amorphous indium-gallium oxide (2:1 In:Ga), H on metal at an O vacancy holding two H (charge +2)
functional: HSE06 on r²SCAN geometries
remark: such values missed their lab check, which had only other elements; a learned potential made the glass; some sites include a lasting rearrangement of the glass
absolute ²H quadrupole coupling constant C_Q, averaged over 8 sites: 0.056 MHz
lowest absolute value of C_Q(²H) across 8 sites: 0.032 MHz
²H nuclear quadrupole coupling constant C_Q (absolute value, maximum over 8 sites): 0.081 MHz
1σ spread in the magnitude of C_Q(²H) across 8 sites: 0.019 MHz

Zn/Mg(0001) (single adatom)
functional: transition-state theory on RPBE with r²SCAN+rVV10's prefactor
remark: the same calculation in r2SCAN+rVV10 missed its lab check on barriers; the prefactor is assumed, and may be tenfold off
surface exchange rate per path for the adatom at 25 °C: 720 s⁻¹
surface exchange rate per path for the adatom at 100 °C: 55000 s⁻¹
surface exchange rate per path for the adatom at 250 °C: 7.6e+06 s⁻¹
surface exchange rate per path for the adatom at 400 °C: 1.2e+08 s⁻¹

F-doped amorphous Ga-Zn-O (one F_O, Ga:Zn = 5:1), at EF = E_CBM, against ½F₂ and ½O₂
functional: DD-PBE0
remark: a learned potential made the glass; not checked against measurements
σ(E_f) over sites, q = +1: 0.39 eV
σ(E_f) over sites, q = -1: 0.42 eV

Mn on free-standing 1L h-BN with a V_B under +2% biaxial strain (tensile)
functional: HSE06+rVV10 on r²SCAN+rVV10 geometries
remark: the same calculation in r2SCAN+rVV10 missed its lab check
lowest-energy-site energy with respect to an adatom on the pristine monolayer: -7.62 eV
transition-state energy for passing through the sheet, relative to an adatom on the pristine sheet: -7.21 eV

C-type Y₂O₃, N_O–N_O complex, charge +2, spin 1, about C2 symmetry, nucleus: O with 4 Y at 2.18 to 2.37 Å, 3.45 Å from the atom with the most spin, mean of 2 alike
functional: PBEsol on HSE06 geometries
¹⁷O isotropic hyperfine coupling constant: -0.26 MHz
¹⁷O anisotropic HFCC A_aniso (A∥ = A_iso + 2A_aniso): -0.87 MHz
¹⁷O nuclear quadrupole coupling e²Qq/h: -1.04 MHz
local spin population from Voronoi analysis: 0.018 electrons

Si(001)-2x1 with a chemisorbed H layer, band of the twist of GeH2 bonded to two Si (mixed with the wag of GeH2 bonded to two Si; one mode per cell) at the reacting site before the step H* + H* → H2(g) (with both atoms from the first of two neighbouring top atoms that aren't dimerised (SiH-H and GeH-H); each site atom also has an outer H), 2.4 nm² supercell
functional: r²SCAN+rVV10
remark: not checked against measurements
IR intensity per cell with the field normal to the surface: 0.0 km/mol

amorphous In-Ga-Zn oxide (In:Ga:Zn = 1:4:1), O atom (bonded to 1 In, 1 Ga and 1 Zn; 3.39 Å from the defect) at interstitial H (charge -1; as a hydroxyl; nearest metals Ga at 2.4 Å, In at 2.4 Å, Ga at 2.5 Å, Zn at 2.6 Å and Ga at 2.7 Å)
functional: LAK on r²SCAN geometries
remark: such values missed their lab check; a learned potential made the glass; metals trap two of the electrons, and in HSE06 such forms are almost never as stable as charge +1
C_Q(¹⁷O): 4.48 MHz

h-BN, C_N–Si_B complex, at the measured lattice, charge +1, spin 1/2, about Cs symmetry, nucleus: B with 3 N at 1.44 to 1.46 Å, 2.79 Å from the atom with the most spin
functional: hybrid DFT (HSE06)
remark: in a test radical the isotropic part was over 25% off the all-electron value
¹¹B isotropic HFCC: -1.65 MHz
A_dip(¹¹B) (A∥ = A_iso + 2A_dip): 0.58 MHz

hexagonal SiC (space group P6₃mc), C_i at the Si core of the vacancy-type Frank partial, 4H polytype, b = 1/4[0001], u = ⟨11-20⟩, stacking-fault plane (0001), lowest-energy core model found, linear defect density 1 per 12.3 Å
functional: DFT (r2SCAN)
remark: this method missed its lab check in Si; may include the metastable core's own relaxation
Eb to the dislocation (q = 0, Eb > 0 attractive): 5.61 eV
Eb to the dislocation (q = +2, Eb > 0 attractive): 5.28 eV
Eb to the dislocation (q = +1, Eb > 0 attractive): 4.96 eV
Eb to the dislocation (q = -1, Eb > 0 attractive): 6.31 eV

Ti/Au(100) (single adatom)
functional: RPBE
remark: the same calculation in r2SCAN+rVV10 missed its lab check on barriers; the adatom is metastable, as it's lower once it enters or rearranges the surface; functionals disagree on its spin
lowest hopping diffusion barrier: 1.114 eV
exchange diffusion barrier with a surface atom: 0.026 eV

clean monoclinic ZrO₂ (1̄11) surface, reaction AlMe2(OiPr) → AlMe(OiPr)* + Me* (dissociative adsorption), 1.33 nm² surface cell
functional: r²SCAN+rVV10
remark: so low a frequency is only rough
lower bound on the imaginary barrier frequency ω‡: 165 cm-1

wurtzite ZnO (space group P6₃mc), K-on-Zn substitution, charge 0, spin 1/2, about Cs symmetry, nucleus: K with 5 O at 2.39 to 3.16 Å, part of the defect, 2.39 Å from the atom with the most spin
functional: hybrid DFT (HSE06)
remark: the isotropic part lacks core polarization
³⁹K hyperfine tensor eigenvalue smallest in magnitude: 1.36 MHz
intermediate-magnitude principal value of the ³⁹K hyperfine tensor: 1.36 MHz
principal hyperfine constant A of ³⁹K with the greatest absolute value: 14.4 MHz

Ge/Ce co-substituted Pca2₁ Hf₀.₅Zr₀.₅O₂ (Ge on 6.25% of cation sites, Ce on 6.25% of cation sites), stress-free, one Hf₁₄Zr₁₄Ge₂Ce₂O₆₄ SQS, most favourable unconstrained ferroelectric reversal path identified in a cell of 32 f.u.
functional: r²SCAN+rVV10
remark: not checked against measurements; the path passes a structure below both polar states; its saddle is one of uniform reversal
ΔEsw (switching barrier): 6.5 meV per formula unit

low-cristobalite SiO₂(101) (single-silanol coverage: 4.9 nm⁻²), band of the bend of OH bonded to Si (the 2nd highest in wavenumber of 3 such; one mode per cell) at the reacting site after the step O-H* + RuCpEt(CO)2 → O-Ru(C5H5)(CO)2* + C2H6, 1.6 nm² supercell
functional: DFT-PBEsol
remark: such values missed their lab check in r2SCAN+rVV10; the product may have lower forms
ν̃_harm: 1029 cm-1

lone Co adatom on an octahedrally coordinated (1T) HfSe₂ monolayer
functional: transition-state theory on PBEsol with r²SCAN+rVV10's prefactor
remark: the same calculation in r2SCAN+rVV10 missed its lab check on barriers; functionals disagree on its spin
jump rate per path along the easiest diffusion direction at 25 °C: 5.1e-06 s⁻¹
jump rate per path along the easiest diffusion direction at 100 °C: 0.021 s⁻¹
jump rate per path along the easiest diffusion direction at 250 °C: 270 s⁻¹
jump rate per path along the easiest diffusion direction at 400 °C: 52000 s⁻¹

the reaction W((CH3)3CN)2(N(CH3)2)2(g) + 6 (CH3)3CNH2(g) → W(s) + 12 CH3CH2CH3(g) + 5 N2(g)
functional: RPBE//rev-vdW-DF2
remark: this method missed its lab check, putting depositions too far uphill
electronic reaction energy ΔEr: -5.29 eV
free energy of reaction, ΔGr, at 200 °C and a partial pressure of 1 bar for each gas: -13.47 eV
free energy of reaction, ΔGr, at 300 °C and a partial pressure of 1 bar for each gas: -15.01 eV
free energy of reaction, ΔGr, at 400 °C and a partial pressure of 1 bar for each gas: -16.52 eV

bixbyite In2O3 (space group Ia-3), Ge on In's site next to Mg on In's site, charge 0, on the In site with 6 O at 2.18 Å and the In site with 6 O at 2.13 to 2.23 Å, atom: Mg with 6 O at 2.06 to 2.38 Å, part of the defect
functional: DFT (r2SCAN)
net Bader charge on Mg in the ground state: 1.70 e

scandium and hydrogen co-doped monoclinic Hf₀.₅Zr₀.₅O₂ (P21/c) with cation-site and anion-site dopant fractions of 3.12% and 1.56% respectively, fully relaxed Zr₁₆Hf₁₅ScO₆₃H supercell, one special quasi-random structure
functional: HSE06 on r²SCAN+rVV10 geometries
remark: not checked against measurements
ΔE relative to the polar Pca2_1 phase: -67.9 meV per formula unit

clean (111) surface of nickel, surface Ni atom (bonded to 9 Ni, and to N of the adsorbate; 0.1 Å above the adsorbate-free surface's top heavy atom; one of 3 alike) beside the adsorbed product of the step Ti(NMe2)4 → Ti(NMe2)3* + NMe2*, coverage 1.20 × 10¹⁴ cm⁻²
functional: r²SCAN+rVV10
remark: the product may have lower forms
Ni-Ni bond length (min): 2.41 angstrom
longest Ni-Ni bond distance: 2.54 angstrom
distance from surface Ni to the bonded N atom of the adsorbate: 1.97 angstrom

first intermediate in the aqueous cleavage of the Si-Si bond of Si(OH)3-SiH2F (a cluster model of silicon) by water, 3 further explicit waters, in pure water, associative path; at this point: adduct
functional: ωB97M-V/SMD//B3LYP-D4
Wiberg bond index of the Si–Si bond to the leaving group: 0.85
intrinsic atomic orbital partial charge on the central silicon atom: 1.52 e
IAO atomic charge on the departing Si atom: 0.77 e

a-In–Ga–Zn–O with cation ratio In:Ga:Zn = 3:2:1, O atom (bonded to 1 In, 1 Ga and 1 Zn; 3.94 Å from the defect) at an O vacancy with one H 3.5 Å away (charge -1; as H on metal; the missing O was bonded to 1 Ga and 3 Zn; the metals nearest to the vacant site are Zn at 1.5 Å, Ga at 1.7 Å, Zn at 2.0 Å, In at 3.3 Å and Ga at 3.5 Å)
functional: DFT (r2SCAN)
remark: such values missed their lab check; a learned potential made the glass; metals trap two of the electrons, and in HSE06 such forms are almost never as stable as charge +1; the sign means little, as η is near 1
C_Q(¹⁷O): -2.97 MHz
EFG asymmetry parameter η: 0.99

reaction Ru(CH2CHCHCH2)(PhEt)* → Ru(PhEt)* + CH2CHCHCH2* on Ru(0001) precovered with 7.5 O per nm², 1.59 nm² cell, PhEt: ethylbenzene
functional: harmonic transition-state theory on rev-vdW-DF2
remark: this method missed its lab check on clean surfaces' barriers; the barrier may be far too high, as the path may not begin at the reactant's lowest pose; DFT didn't follow the whole path; the saddle is mainly another motion than the bond's breaking; may be too fast, as any rise to the separated fragments isn't counted
log10 of the reactive sticking probability at 300 °C, assuming no blocking by the layer: -3.2

V2N (space group P-31m), Sn migration by the vacancy mechanism, on V's site, paired with a vacancy of V
functional: DFT (r2SCAN)
remark: not checked against measurements; activation energies built on it missed their lab check
energy barrier for migration parallel to [001]: 3.60 eV
upper bound on the barrier to 3D long-range migration, Em: 3.61 eV
highest transition-state energy among the impurity hops, referenced to the ground-state impurity–vacancy complex: 3.52 eV

Al(CH₃)₂Cl* → Al(CH₃)₂* + Cl* on the Al-terminated Ni₂Al₃(101̄1) surface
functional: r²SCAN+rVV10//rev-vdW-DF2
remark: this method puts whole depositions too far uphill
reaction energy at infinite separation of the adsorbed species: -0.16 eV

a-In–Ga–Zn–O with cation ratio In:Ga:Zn = 2:1:1, O atom (bonded to 2 Ga and 1 Zn; 2.83 Å from the defect) at interstitial H (charge +1; as a hydroxyl; nearest metals Zn at 2.5 Å, In at 2.5 Å, Ga at 2.7 Å, In at 2.7 Å and In at 2.9 Å)
functional: HSE06 on r²SCAN geometries
remark: such values missed their lab check; a learned potential made the glass; includes a lasting rearrangement of the glass
C_Q(¹⁷O): -5.38 MHz

the reaction cyclo[CH(O)CHCHCHCHCH]* + O* → cyclo[CCHCHCH(O)CHCH]* + OH* on Ir(100)
functional: rev-vdW-DF2
remark: not checked against measurements
reaction energy at infinite separation of the adsorbed species: -0.08 eV

amorphous InGaZnO₄ with 6.9 OH/nm², band of the O-C stretch of CH bonded to two C and O (mixed with the C-C stretch of CH3 bonded to C; one mode per cell) at the reacting site after the step O-AlMe(OiPr)* + H2O → O-Al(OH)(OiPr)* + CH4 (earlier: AlMe2(OiPr) monomer binds at O-H and loses Me as CH4), 1.2 nm² supercell
functional: DFT-PBEsol
remark: one small patch, and a learned potential made the glass; the product may have lower forms
mean bond length ⟨r⟩ of the stretching bonds: 1.457 angstrom

clean (110) surface of molybdenum, band of the antisymmetric Mo-N stretch of NH bonded to three Mo (the lower in wavenumber of 2 such; one mode per cell) at the reacting site after the step NH2* → NH* + H* (earlier: NH2 is adsorbed alone), 1.1 nm² supercell
functional: DFT-PBEsol
remark: such values missed their lab check in r2SCAN+rVV10; the product may have lower forms
ν̃_harm: 342 cm-1

a-In–Ga–Zn–O with cation ratio In:Ga:Zn = 1:3:2, Ga atom (bonded to 4 O; 3.39 Å from the defect) at an O vacancy with one H 3.8 Å away (charge -1; as H on metal; the missing O was bonded to 3 Ga; the metals nearest to the vacant site are Ga at 1.4 Å, In at 2.1 Å, Zn at 2.4 Å, Ga at 3.3 Å and Ga at 3.4 Å)
functional: HSE06 on r²SCAN geometries
remark: such values missed their lab check; a learned potential made the glass; metals trap two of the electrons, and in HSE06 such forms are almost never as stable as charge +1
C_Q(⁷¹Ga): 18.5 MHz

polar orthorhombic (Pca21) ZrO2 with Y on 6.25% of the cation sites and Cl on 3.12% of the anion sites, stress-free, one quasi-random Zr30Y2O62Cl2 cell, uniform polarization reversal through the tetragonal structure
functional: DFT (LDA)
remark: not checked against measurements
ΔEsw (switching barrier): 57.8 meV per formula unit
energy of the polarization-reversed state with respect to the starting state, for a fixed dopant arrangement: 4.8 meV per formula unit
Ps along c (ΔP/2): 54.4 μC cm⁻²

Mg in place of one Si atom in the top plane of the Si/Ti-terminated Ti5Si3(0001) surface, Mg relaxes off the site
functional: rev-vdW-DF2
remark: not fully relaxed
height of Mg relative to the top atomic plane of the clean surface: 1.04 angstrom
Mg off-centering distance: 1.09 angstrom
Mg–Ti NN distance: 2.95 angstrom
net Bader charge of Mg: 0.41 e
maximum relaxation distance of any host atom: 0.49 angstrom

bare Ta(110), O atom (in C5MoO5; bonded to C; one of 2 alike) of the adsorbed product of the step Mo(CO)6 → Mo(CO)5* + CO*, coverage 0.81 per nm²
functional: RPBE ΔSCF on r²SCAN+rVV10 geometries
remark: its lab check passed, but had no case like this; the product may have lower forms; a charge-transfer final state, so the main line may lie higher
O 1s BE (vs. EF, one-point calibration to experiment): 532.26 eV